{"formula": "interstitial H at the Σ5 (210)[001] symmetric tilt grain boundary in diamond-cubic Si", "case": "charge +1, one solute atom per 0.99 nm²", "xc": "HSE06 hybrid DFT", "remark": "not checked against measurements; no finite-size charge correction", "segregation energy from an interstitial site in bulk Si (negative if bound) (most stable site) [eV]": -0.36}